First-principles data

| Compound | System | Functional | Remark | ε_vert(-1→0) − E_VBM(Si0.75Ge0.25) [eV] | E_relax after vertical transition (-1 → 0) [eV] | ΔQ (0/-1) [amu^½ Å] |
|---|---|---|---|---|---|---|
| Si vacancy near the interface of nitrided SiO2 on Si0.75Ge0.25(110) strained to Si | at a depth of 2.7 Å in the Si0.75Ge0.25 from interface 1, with 2 Ge + 2 Si as nearest neighbors | hybrid DFT (HSE06) | one site in one model; a nearby site is lower; a lower state of another sort isn't counted; the defect moves or rebonds away from this site; includes a wider rearrangement of the stack; its rebonding leaves an atom further out short of a bond; this method missed its lab check; includes rebonding | 0.35 | 0.34 | 13.7 |